{"formula": "alpha-Al2O3", "sg": "R-3c", "case": "interstitial O, charge +1, spin 1/2, about C1 symmetry, nucleus: Al with 6 O at 1.75 to 1.94 Å, 1.76 Å from the atom with the most spin", "xc": "PBEsol on HSE06 geometries", "remark": "the isotropic part lacks core polarization", "²⁷Al isotropic hyperfine coupling constant [MHz]": -16.8, "²⁷Al anisotropic hyperfine constant b (A∥ = a + 2b) [MHz]": 1.07}